Hf₂MgN₃(010) surface in Pnma
functional: r²SCAN
remark: on (010), with the saddle 0.69 eV below the gas
H₂O dissociation barrier starting from the gas-phase molecule at the r2SCAN level: 0.00 eV

Mn5B6 in Cmmm, (131) surface
functional: r²SCAN
remark: on (131), O next to Mn, H to B and Mn
H₂O dissociation barrier starting from the gas-phase molecule at the r2SCAN level: 0.29 eV
DFT-r2SCAN energy of side-by-side H₂O dissociation products: -0.51 eV